DFT results

orthorhombic V$_2$Ni$_3$Pt (Pmm2) by r2SCAN -> formation energy -0.3 eV/atom
orthorhombic V$_4$P$_3$ (Cmcm) by r2SCAN -> formation energy -0.9 eV/atom
orthorhombic TiSnO$_4$ (Cmmm) by r2SCAN -> electron mass (along c) 0.68 m_e, electron mass (along a) 0.81 m_e, electron mass (along b) 0.94 m_e
triclinic Na$_2$Cu$_2$Si$_4$O$_{11}$·2H$_2$O (P$\bar{1}$) by r2SCAN+U -> calculated band gap 2.8 eV